{"formula": "(110)-oriented AgCuSn surface", "sg": "F-43m", "case": "8.6 Å thick", "xc": "optB86b-vdW", "remark": "doubtful", "density of states within about 0.2 eV of the Fermi level [states/eV per atom]": 0.323}
{"formula": "ScPtGe", "sg": "Pnma", "case": "(001) surface, 3.7 Å film", "xc": "HSE", "density of states within about 0.2 eV of the Fermi level [states/eV per atom]": 0.493}
{"formula": "(100)-oriented SrRuGe3 surface", "sg": "I4mm", "case": "8.9 Å thick", "xc": "HSE", "density of states within about 0.2 eV of the Fermi level [states/eV per atom]": 0.525}
{"formula": "(10-10)-oriented Fe6SiGe2 surface", "sg": "P-62m", "case": "5.6 Å thick", "xc": "r²SCAN", "density of states within about 0.2 eV of the Fermi level [states/eV per atom]": 0.686, "spin polarisation near the Fermi level [%]": -42.38, "largest spin moment on one atom [μB]": 2.920}
{"formula": "(101)-oriented NbPd2Al3 surface", "sg": "P4/mmm", "case": "11.3 Å thick", "xc": "GGA-PBEsol", "remark": "doubtful", "density of states within about 0.2 eV of the Fermi level [states/eV per atom]": 0.444}
{"formula": "(110)-oriented Nb3In surface", "sg": "P4/mmm", "case": "4.8 Å thick", "xc": "GGA-PBEsol", "density of states within about 0.2 eV of the Fermi level [states/eV per atom]": 1.322}
{"formula": "LaY2In3", "sg": "P4/mmm", "xc": "OFR2", "density of states within about 0.2 eV of the Fermi level [states/eV per atom]": 0.536}
{"formula": "(110)-oriented RuPd5GeSi2 surface", "sg": "Amm2", "case": "6.9 Å thick", "xc": "r²SCAN", "density of states within about 0.2 eV of the Fermi level [states/eV per atom]": 0.461}
{"formula": "La3RuSn", "sg": "P21/m", "xc": "vdW-DF-C09", "density of states within about 0.2 eV of the Fermi level [states/eV per atom]": 0.805}
{"formula": "(110)-oriented LaTa2Fe3 surface", "sg": "P4/mmm", "case": "6.4 Å thick", "xc": "HISS", "density of states within about 0.2 eV of the Fermi level [states/eV per atom]": 0.460, "spin polarisation near the Fermi level [%]": 7.33, "largest spin moment on one atom [μB]": 3.010}
{"formula": "ScNbGe", "sg": "I4/mmm", "case": "(001) surface, 22.2 Å film", "xc": "HSE12", "density of states within about 0.2 eV of the Fermi level [states/eV per atom]": 0.520}
{"formula": "(110)-oriented Nb5Se4 surface", "sg": "I4/m", "case": "13.9 Å thick", "xc": "HSE", "density of states within about 0.2 eV of the Fermi level [states/eV per atom]": 0.319}